{"compound": "formation of Hf(NH2)4 and Hf(NH2)3(OOH) from H2O2 and Hf(NH2)3(NHHf(NH2)3) in an aqueous medium", "system": "non-ionized species at 1 mol·L⁻¹ in pure water, solvent not modeled explicitly", "method": "DLPNO-CCSD(T)/CBS//B3LYP-D4 plus ωB97M-V/SMD solvation", "remark": "checked against only a few measurements", "free-energy change ΔG from reactants to products at 25 °C [kJ/mol]": -64.0}
{"compound": "the aqueous reaction H3PO4 + Ge(OH)2(GeH3)2 → P(O)(OH)2(OGe(OH)2(GeH3)) + GeH4", "system": "undissociated molecules at 1 mol/L in pure water, no explicit solvent", "method": "ωB97M-V/SMD//B3LYP-D4", "remark": "checked against only a few measurements", "free-energy change ΔG from reactants to products at 25 °C [kJ/mol]": -34.8, "electronic reaction energy [kJ/mol]": -38.6}
{"compound": "reaction of CH3C(O)OOH with SiH(SiH3)2(OSiH3) in water to give CH3COOH and Si(OH)(SiH3)2(OSiH3)", "system": "non-ionized species at 1 mol·L⁻¹ in pure water, solvent not modeled explicitly", "method": "PBE0-D3(BJ)/SMD//B3LYP-D4", "remark": "checked against only a few measurements", "free-energy change ΔG from reactants to products at 25 °C [kJ/mol]": -424.4}
{"compound": "aqueous process that converts HBr + Al(OH)2(OAl(OH)2(H2O))(H2O) to AlBr(OH)2(H2O) + Al(OH)3(H2O)", "system": "non-ionized species at 1 mol·L⁻¹ in pure water, solvent not modeled explicitly", "method": "ωB97M-V/C-PCM//B3LYP-D4", "remark": "checked against only a few measurements", "free-energy change ΔG from reactants to products at 25 °C [kJ/mol]": 13.3}
{"compound": "reaction of Br2 with GaCl2(SbH2)(H2O) in water to give SbH2Br and GaBrCl2(H2O)", "system": "non-ionized species at 1 mol·L⁻¹ in pure water, solvent not modeled explicitly", "method": "r2SCAN-D4/SMD//B3LYP-D4", "remark": "checked against only a few measurements", "free-energy change ΔG from reactants to products at 25 °C [kJ/mol]": -243.0}
{"compound": "reaction of NH2OH with Si(OH)3(NHSiH3) in water to give Si(OH)3(ONH2) and SiH3(NH2)", "system": "non-ionized species at 1 mol·L⁻¹ in pure water, solvent not modeled explicitly", "method": "r2SCAN-D4/SMD//B3LYP-D4", "remark": "checked against only a few measurements", "free-energy change ΔG from reactants to products at 25 °C [kJ/mol]": -26.5}
{"compound": "aqueous-phase reaction HF + Si(CH3)3(NHSi(NH2)3) → Si(CH3)3(NH2) + SiF(NH2)3", "system": "non-ionized species at 1 mol·L⁻¹ in pure water, solvent not modeled explicitly", "method": "DLPNO-CCSD(T)/CBS//B3LYP-D4 plus ωB97M-V/SMD solvation", "remark": "checked against only a few measurements; the continuum hydrates HF too weakly", "free-energy change ΔG from reactants to products at 25 °C [kJ/mol]": -85.9}
{"compound": "reaction of NH2OH with SiH2(SiH3)2 in water to give SiH2(ONH2)(SiH3) and SiH4", "system": "non-ionized species at 1 mol·L⁻¹ in pure water, solvent not modeled explicitly", "method": "ωB97M-V/C-PCM//B3LYP-D4", "remark": "checked against only a few measurements", "free-energy change ΔG from reactants to products at 25 °C [kJ/mol]": -65.2}
{"compound": "reaction of H2O2 with GeH2(OH)(GeH3) in water to give H2O and GeH2(OOH)(GeH3)", "system": "non-ionized species at 1 mol·L⁻¹ in pure water, solvent not modeled explicitly", "method": "r2SCAN-D4/SMD//B3LYP-D4", "remark": "checked against only a few measurements", "free-energy change ΔG from reactants to products at 25 °C [kJ/mol]": 4.1}
{"compound": "reaction of H2O2 with GeF3(OSiH3) in water to give GeF3(OOH) and SiH3(OH)", "system": "non-ionized species at 1 mol·L⁻¹ in pure water, solvent not modeled explicitly", "method": "ωB97M-V/C-PCM//B3LYP-D4", "remark": "checked against only a few measurements", "free-energy change ΔG from reactants to products at 25 °C [kJ/mol]": 29.9}
{"compound": "the aqueous reaction NH3 + W(O)2(OH)(OW(O)2(OH)) → W(O)2(OH)(NH2) + W(O)2(OH)2", "system": "undissociated molecules at 1 mol/L in pure water, no explicit solvent", "method": "ωB97M-V/SMD//B3LYP-D4", "remark": "checked against only a few measurements", "free-energy change ΔG from reactants to products at 25 °C [kJ/mol]": 18.7, "electronic reaction energy [kJ/mol]": 19.0}
{"compound": "aqueous-phase reaction H2O + Si(NH2)3(N(CH3)2) → CH3(NHCH3) + Si(OH)(NH2)3", "system": "non-ionized species at 1 mol·L⁻¹ in pure water, solvent not modeled explicitly", "method": "ωB97M-V/SMD//B3LYP-D4", "remark": "checked against only a few measurements", "free-energy change ΔG from reactants to products at 25 °C [kJ/mol]": -68.4, "electronic reaction energy [kJ/mol]": -57.4}
{"compound": "the aqueous reaction H2O + [Ga(OH)3(NH2)]⁻ → NH3 + [Ga(OH)4]⁻", "system": "undissociated molecules at 1 mol/L in pure water, no explicit solvent", "method": "PBE0-D3(BJ)/SMD//B3LYP-D4", "remark": "checked against only a few measurements", "free-energy change ΔG from reactants to products at 25 °C [kJ/mol]": -48.8}
{"compound": "aqueous exchange reaction with reactants H3PO4 + Ti(OH)3(OSi(OH)3) and products Ti(OH)3(OP(O)(OH)2) + Si(OH)4", "system": "non-ionized species at 1 mol·L⁻¹ in pure water, solvent not modeled explicitly", "method": "ωB97M-V/C-PCM//B3LYP-D4", "remark": "checked against only a few measurements", "free-energy change ΔG from reactants to products at 25 °C [kJ/mol]": -2.3}
{"compound": "the aqueous reaction SiF3(SnH3) + H2O2 → SiF3(OSnH3) + H2O", "system": "undissociated molecules at 1 mol/L in pure water, no explicit solvent", "method": "ωB97M-V/SMD//B3LYP-D4", "remark": "checked against only a few measurements", "free-energy change ΔG from reactants to products at 25 °C [kJ/mol]": -472.6, "electronic reaction energy [kJ/mol]": -487.7}
{"compound": "reaction of HF with Si(OH)2(OSiH3)(CH2CH2CH2NH2) in water to give SiF(OH)2(CH2CH2CH2NH2) and SiH3(OH)", "system": "non-ionized species at 1 mol·L⁻¹ in pure water, solvent not modeled explicitly", "method": "DLPNO-CCSD(T)/CBS//B3LYP-D4 plus ωB97M-V/SMD solvation", "remark": "checked against only a few measurements; the continuum hydrates HF too weakly", "free-energy change ΔG from reactants to products at 25 °C [kJ/mol]": -24.0}
{"compound": "reaction of HF with Si(OH)3(GeH3) in water to give SiF(OH)3 and GeH4", "system": "non-ionized species at 1 mol·L⁻¹ in pure water, solvent not modeled explicitly", "method": "r2SCAN-D4/SMD//B3LYP-D4", "remark": "checked against only a few measurements; the continuum hydrates HF too weakly", "free-energy change ΔG from reactants to products at 25 °C [kJ/mol]": -145.1}
{"compound": "reaction of H2O2 with GeH3(OH) in water to give H2O and GeH3(OOH)", "system": "non-ionized species at 1 mol·L⁻¹ in pure water, solvent not modeled explicitly", "method": "r2SCAN-D4/SMD//B3LYP-D4", "remark": "checked against only a few measurements", "free-energy change ΔG from reactants to products at 25 °C [kJ/mol]": 4.8}
{"compound": "reaction of H2O2 with Si(GeH3)4 in water to give H2O and Si(GeH3)3(OGeH3)", "system": "non-ionized species at 1 mol·L⁻¹ in pure water, solvent not modeled explicitly", "method": "ωB97M-V/SMD//B3LYP-D4", "remark": "checked against only a few measurements", "free-energy change ΔG from reactants to products at 25 °C [kJ/mol]": -399.2, "electronic reaction energy [kJ/mol]": -411.0}
{"compound": "formation of SiF3(OP(O)(OH)2) and SiH3(NH2) from SiF3(NHSiH3) and H3PO4 in water", "system": "non-ionized species at 1 mol·L⁻¹ in pure water, solvent not modeled explicitly", "method": "r2SCAN-D4/SMD//B3LYP-D4", "remark": "checked against only a few measurements", "free-energy change ΔG from reactants to products at 25 °C [kJ/mol]": -9.4}
{"compound": "reaction between H2O and Sb(OH)2(OSb(OH)2) in water yielding two equivalents of Sb(OH)3", "system": "non-ionized species at 1 mol·L⁻¹ in pure water, solvent not modeled explicitly", "method": "DLPNO-CCSD(T)/CBS//B3LYP-D4 plus ωB97M-V/SMD solvation", "remark": "checked against only a few measurements", "free-energy change ΔG from reactants to products at 25 °C [kJ/mol]": -3.6}
{"compound": "aqueous reaction H3PO4 + H4O6Si2 (SMILES O[Si]1(O)O[Si](O)(O)O1) → Si(OH)2(OSi(OH)3)(OP(O)(OH)2)", "system": "non-ionized species at 1 mol·L⁻¹ in pure water, solvent not modeled explicitly", "method": "r2SCAN-D4/SMD//B3LYP-D4", "remark": "checked against only a few measurements", "free-energy change ΔG from reactants to products at 25 °C [kJ/mol]": -86.0}
{"compound": "formation of B(OH)2(NH2) and Si(OH)4 from NH3 and Si(OH)3(OB(OH)2) in an aqueous medium", "system": "non-ionized species at 1 mol·L⁻¹ in pure water, solvent not modeled explicitly", "method": "DLPNO-CCSD(T)/CBS//B3LYP-D4 plus ωB97M-V/SMD solvation", "remark": "checked against only a few measurements", "free-energy change ΔG from reactants to products at 25 °C [kJ/mol]": 18.1}
{"compound": "aqueous reaction HF + H16Si10 (SMILES [SiH2]1[SiH]2[SiH2][SiH]3[SiH2][SiH]1[SiH2][SiH]([SiH2]2)[SiH2]3) → H15FSi10 (SMILES F[Si]12[SiH2][SiH]3[SiH2][SiH]([SiH2][SiH]([SiH2]3)[SiH2]1)[SiH2]2) + H2", "system": "non-ionized species at 1 mol·L⁻¹ in pure water, solvent not modeled explicitly", "method": "ωB97M-V/SMD//B3LYP-D4", "remark": "checked against only a few measurements; the continuum hydrates HF too weakly", "free-energy change ΔG from reactants to products at 25 °C [kJ/mol]": -69.2, "electronic reaction energy [kJ/mol]": -64.9}
{"compound": "reaction of H2O with Si(GeH3)4 in water to give Si(OH)(GeH3)3 and GeH4", "system": "non-ionized species at 1 mol·L⁻¹ in pure water, solvent not modeled explicitly", "method": "PBE0-D3(BJ)/SMD//B3LYP-D4", "remark": "checked against only a few measurements", "free-energy change ΔG from reactants to products at 25 °C [kJ/mol]": -23.0}
{"compound": "aqueous reaction H11N5Si3 (SMILES N[Si]1(N)N[SiH2]N[SiH2]N1) + H2O → Si(OH)(NH2)2(NHSiH2NHSiH2NH2)", "system": "non-ionized species at 1 mol·L⁻¹ in pure water, solvent not modeled explicitly", "method": "r2SCAN-D4/SMD//B3LYP-D4", "remark": "checked against only a few measurements", "free-energy change ΔG from reactants to products at 25 °C [kJ/mol]": -36.2}
{"compound": "the aqueous reaction H2O2 + SiH2(SiH3)2 → SiH2(OOH)(SiH3) + SiH4", "system": "undissociated molecules at 1 mol/L in pure water, no explicit solvent", "method": "ωB97M-V/C-PCM//B3LYP-D4", "remark": "checked against only a few measurements", "free-energy change ΔG from reactants to products at 25 °C [kJ/mol]": -60.8}
{"compound": "aqueous reaction HF + H16OSi10 (SMILES O[SiH]1[SiH]2[SiH2][SiH]3[SiH2][SiH]([SiH2]2)[SiH2][SiH]1[SiH2]3) → H15FOSi10 (SMILES O[Si]1(F)[SiH]2[SiH2][SiH]3[SiH2][SiH]([SiH2]2)[SiH2][SiH]1[SiH2]3) + H2", "system": "non-ionized species at 1 mol·L⁻¹ in pure water, solvent not modeled explicitly", "method": "r2SCAN-D4/SMD//B3LYP-D4", "remark": "checked against only a few measurements; the continuum hydrates HF too weakly", "free-energy change ΔG from reactants to products at 25 °C [kJ/mol]": -112.7}
{"compound": "reaction of H2O with GeH4 in water to give H2 and GeH3(OH)", "system": "non-ionized species at 1 mol·L⁻¹ in pure water, solvent not modeled explicitly", "method": "DLPNO-CCSD(T)/CBS//B3LYP-D4 plus ωB97M-V/SMD solvation", "remark": "checked against only a few measurements", "free-energy change ΔG from reactants to products at 25 °C [kJ/mol]": 4.7}
{"compound": "the aqueous reaction H2O2 + SiH(GeH3)2(SiH3) → H2O + SiH(GeH3)(SiH3)(OGeH3)", "system": "undissociated molecules at 1 mol/L in pure water, no explicit solvent", "method": "r2SCAN-D4/SMD//B3LYP-D4", "remark": "checked against only a few measurements", "free-energy change ΔG from reactants to products at 25 °C [kJ/mol]": -395.7}
{"compound": "aqueous process that converts HF + Zn(OH)(OIn(OH)2(H2O))(H2O)2 to In(OH)3(H2O) + ZnF(OH)(H2O)2", "system": "non-ionized species at 1 mol·L⁻¹ in pure water, solvent not modeled explicitly", "method": "DLPNO-CCSD(T)/CBS//B3LYP-D4 plus ωB97M-V/SMD solvation", "remark": "checked against only a few measurements; the continuum hydrates HF too weakly", "free-energy change ΔG from reactants to products at 25 °C [kJ/mol]": 4.6}
{"compound": "reaction of H2O with SiH(OSiH3)3 in water to give SiH3(OH) and SiH(OH)(OSiH3)2", "system": "non-ionized species at 1 mol·L⁻¹ in pure water, solvent not modeled explicitly", "method": "PBE0-D3(BJ)/SMD//B3LYP-D4", "remark": "checked against only a few measurements", "free-energy change ΔG from reactants to products at 25 °C [kJ/mol]": 8.2}